We ran HSE06 hybrid DFT on SiNF(010) (Pmn2_1) (terminated by F over Si, from the bulk band edges) and found that its conduction band minimum below the vacuum level is 2.40 eV.
We ran r2SCAN meta-GGA on V(S)^0 in tetragonal SiS2 (S-rich limit) and found that its formation enthalpy is 2.45 eV.
We ran r2SCAN with HSE06 band edges on Mg(Al) in YAl3N4 (Cm) (under growth conditions most conducive to the defect, on the 2a site at (0.75, 0, 0.41)) (remark: further charges may be stable) and found that its formation energy with the Fermi level at midgap is 0.12 eV.
We ran r2SCAN meta-GGA on La5RuSn2(100) (Pbam) (terminated by La over La and Sn) and found that its La surface-atom displacement along the outward normal, referenced to the slab center is -0.05 Å.